{"formula": "MnNb12O11", "sg": "I4/mmm", "xc": "r2SCAN", "incompressibility [GPa]": 237}
{"formula": "KFeTe2", "sg": "I-42d", "xc": "r2SCAN+rVV10", "incompressibility [GPa]": 20}
{"formula": "V3(PO4)2", "sg": "C2/m", "xc": "r2SCAN+U", "incompressibility [GPa]": 153}
{"formula": "AgMg2AlSe4", "sg": "I-42m", "xc": "r2SCAN+rVV10", "incompressibility [GPa]": 55}